Computed values

Compound  Space group  Case  Theory  Remark  Formation energy [eV]
VMn2Se3  #6  neutral Se monovacancy (v_Se) (next to 2 Mn and 2 V), 24-atom cell, from the pure elements  SevenNet-l3i5 (machine-learned potential)  doubtful: it includes the strain energy of another functional's geometry  3.77
ordered HfSe1.25Te0.75  #6  neutral Hf monovacancy (V_Hf) (next to 3 Se and 3 Te), 24-atom cell, from the pure elements  rVV10  -  4.87
ScZrPSe  #160  neutral P-on-Se antisite (P_Se), 52-atom cell, from the pure elements  LDA  doubtful: it includes the strain energy of another functional's geometry  0.66
ZnIn2Se4 (zinc indium selenide)  #111  neutral Zn-on-In antisite (Zn_In), 28-atom cell, from the pure elements  LDA  doubtful: it includes the strain energy of another functional's geometry  1.12
Hf6TiC7  R-3m  neutral Hf vacancy (site 3 of 3), 42-atom cell, from the pure elements  PBEsol  doubtful: it relaxed to a cell whose proportions differ from the given one's by over 8%  9.86
Cd7HgS8  P3m1  neutral Cd vacancy (site 4 of 7), 48-atom cell, from the pure elements  PBEsol+D3(BJ)  doubtful: it includes the strain energy of another functional's geometry  4.47
Bi3NbO7  #20  neutral O monovacancy (V_O) (site 3 of 5), 44-atom cell, from the pure elements  r2SCAN+D3(BJ)  -  3.51
Ba2RuAlO6  #166  neutral Al monovacancy (V_Al) (site 2 of 2), 40-atom cell, from the pure elements  r2SCAN+D3(BJ)  not the ground state  8.67
Hf2Sn2S3Se5  P3m1  neutral Se-on-Sn antisite (next to 6 Se), 36-atom cell, from the pure elements  PBEsol  doubtful: it includes the strain energy of another functional's geometry  1.05
YAuGa6  #123  neutral C at an interstitial site (C_i), 32-atom cell, from the pure elements  AM05  doubtful: it includes the strain energy of another functional's geometry  5.08
BeGaAlSe4  #82  neutral Be monovacancy (V_Be), 56-atom cell, from the pure elements  r2SCAN+D4  doubtful: it includes the strain energy of another functional's geometry  3.36
Mg3Pd12Ga  P4/mmm  neutral Pd vacancy (site 4 of 5), 32-atom cell, from the pure elements  HSE06  doubtful: it includes the strain energy of another functional's geometry  1.26
Ca3La2  #166  neutral Ca monovacancy (V_Ca) (next to 9 Ca and 3 La), 35-atom cell, Ca-rich  MACE-MPA-0 (machine-learned potential)  -  1.02
Cd5ZnS4Te2  #156  neutral S monovacancy (V_S) (site 1 of 4), 36-atom cell, from the pure elements  SevenNet-l3i5 (machine-learned potential)  -  2.79
Sc3RhZn8  #8  neutral Sc monovacancy (V_Sc) (next to 3 Rh, 1 Sc and 12 Zn), 36-atom cell, from the pure elements  r2SCAN  -  3.34
CaZnSi  #194  neutral Zn-on-Ca antisite (Zn_Ca), 24-atom cell, from the pure elements  LDA  -  3.02
Ca3Mg7In4  #2  neutral H at an interstitial site (H_i), 28-atom cell, from the pure elements  r2SCAN  -  0.14
Mg2Rh5NiB2  #127  neutral H at an interstitial site (H_i), 40-atom cell, from the pure elements  PBEsol  -  -0.32
Rh2AgZn3  P4/mmm  neutral Rh vacancy, 24-atom cell, from the pure elements  HSE06  doubtful: it includes the strain energy of another functional's geometry  1.33
Ag3Cu  #129  neutral Cu monovacancy (V_Cu), 32-atom cell, Cu-rich  r2SCAN  -  0.64
Ba3Nb4O12  #229  neutral O monovacancy (V_O), 38-atom cell, from the pure elements  PBEsol  -  6.31
Ga2Al4AsSb5  #5  neutral Al monovacancy (V_Al) (next to 4 Sb), 36-atom cell, from the pure elements  HSE06  doubtful: it includes the strain energy of another functional's geometry  3.34
NbCo4Ag  F-43m  neutral Co-on-Ag antisite, 24-atom cell, from the pure elements  r2SCAN+rVV10  -  -0.29
HfPtSe2Te2  #164  neutral Se-on-Hf antisite (Se_Hf), 24-atom cell, from the pure elements  MACE-MPA-0 (machine-learned potential)  doubtful: it includes the strain energy of another functional's geometry  3.45
La8Ge5As  #82  neutral As-on-Ge antisite (As_Ge) (site 1 of 2), 28-atom cell, from the pure elements  PET-MAD-S 1.6 (machine-learned potential)  -  -1.59
Ti6Ga2N  #123  neutral Ga-on-Ti antisite (Ga_Ti) (14-fold site), 36-atom cell, from the pure elements  r2SCAN-L  doubtful: it includes the strain energy of another functional's geometry  2.45
Sr2RuGa3  #194  neutral Sr monovacancy (V_Sr), 36-atom cell, from the pure elements  HSE06  doubtful: it includes the strain energy of another functional's geometry  1.58
Ta5NbAs3P3  #156  neutral O at an interstitial site (O_i), 36-atom cell, from the pure elements  HSE06  doubtful: it includes the strain energy of another functional's geometry  -2.03
Sr3Pd4Sb4  #71  neutral Pd self-interstitial (Pd_i), 33-atom cell, from the pure elements  HSE06  doubtful: it includes the strain energy of another functional's geometry  -0.41
WCo2Ni  #119  neutral Co-on-W antisite (Co_W), 36-atom cell, from the pure elements  BEEF-vdW  doubtful: it includes the strain energy of another functional's geometry  0.33
ordered ZnS0.25Se0.75  #121  neutral Se monovacancy (V_Se) (site 1 of 2), 32-atom cell, from the pure elements  r2SCAN  -  3.87
In2Ga2PAs3  Fmm2  neutral Ga vacancy, 32-atom cell, from the pure elements  r2SCAN+rVV10  doubtful: it includes the strain energy of another functional's geometry  3.81